DFT results

At the the bands' velocities (r2SCAN, with PBEsol's spin-orbit correction) level, Al2PtRu (#123) shows a plasma energy in r2SCAN of 5.00 eV.